Calculated properties

## As2 B1 In3 Sb2 [Cm], (010)-oriented surface, d_slab = 10.5 Å
HISS+SOC results
computed VBM–CBM gap: 1.35 eV

## ordered In0.5Ga0.5As [Cmmm]
r2SCANh results
computed VBM–CBM gap: 0.96 eV
measured: In0.5Ga0.5As (alloy, F-43m): band gap 0.81 eV

## Ba1 Cu1 F1 S1, (100)-oriented film, ~8 Å thick, outermost F replaced by H
hybrid DFT (HSE06) results
computed VBM–CBM gap: 2.75 eV

## Ca1 La2 N4 Th1 [I4/mmm], (100)-oriented surface, d_slab = 12.8 Å
hybrid DFT (HSE06) results
computed VBM–CBM gap: 1.67 eV

## Au2 Pt1 Sc4 Zn1 [R-3m], (11-20)-oriented surface, d_slab = 11.7 Å
hybrid DFT (HSE06) results
computed VBM–CBM gap: 0.00 eV

## As1 Fe2 P1 Y1 [Fmm2]
HISS+SOC results
computed VBM–CBM gap: 0.00 eV

## Cd2 O1 S1 [I-42d]
mTASK results
computed VBM–CBM gap: 1.74 eV

## Bi1 Cu1 O3 [P21/c], (001)-oriented surface, d_slab = 8.4 Å
hybrid DFT (HSE06) results
computed VBM–CBM gap: 1.97 eV

## Ti2MoSb [P4/mmm], (110) surface, 9.6 Å film
r2SCAN+SOC results
computed VBM–CBM gap: 0.00 eV

## Cu2AsSe2S [Cmc21], (010) surface, 7.3 Å film
HSE12 results
computed VBM–CBM gap: 0.00 eV

## V2ZrCrN4 [Pmmm]
DFT (r2SCAN) results
computed VBM–CBM gap: 0.00 eV

## Au1 Ga1 Mg2 Sr1 [I4mm], (100)-oriented surface, d_slab = 4.4 Å
hybrid DFT (HSE06) results
computed VBM–CBM gap: 0.00 eV

## Mg1 O2 Sn1 [Pmm2], 2D form, 2 layers thick
DFT (LDA) results
computed VBM–CBM gap: 1.51 eV

## Ca4Mg [P-421c], (001) surface, 7.7 Å film
HISS results
computed VBM–CBM gap: 0.00 eV

## C1 Ge3 Si2 [I-4m2], (100)-oriented surface, H-passivated thin film, t = 3.7 Å
hybrid DFT (HSE06) results
computed VBM–CBM gap: 1.81 eV

## Ag1 Al3 Ni2 [P3m1], (11-20)-oriented surface, d_slab = 5.6 Å
DFT (LDA) results
computed VBM–CBM gap: 0.00 eV

## Bi7SbO4S8 [I4mm]
HSE06+D3(BJ) results
computed VBM–CBM gap: 1.35 eV

## SrLa4Te5 [I4/mmm], (100) surface, 6.8 Å film
HSEsol results
computed VBM–CBM gap: 0.00 eV

## Ta1 W6 [R-3], (10-10)-oriented surface, d_slab = 6.8 Å
hybrid DFT (HSE06) results
computed VBM–CBM gap: 0.00 eV

## I3 Sc1 [R-3], 2D form, 4 layers thick
vdW-DF2 results
computed VBM–CBM gap: 2.07 eV

## H2 O6 P2 Zr1 [P-3], 2D form, 2 layers thick
HSE06+D3 results
computed VBM–CBM gap: 6.26 eV

## Br4 Cr1 Li1 [P2/m], 2D form, 1 layer thick
LDA+U results
computed VBM–CBM gap: 0.96 eV

## In2 S1 Sc2 [R-3m], (11-20)-oriented surface, d_slab = 8.7 Å
r2SCAN+SOC results
computed VBM–CBM gap: 0.00 eV

## BaPdZn2 [R3m]
HSE12s results
computed VBM–CBM gap: 0.00 eV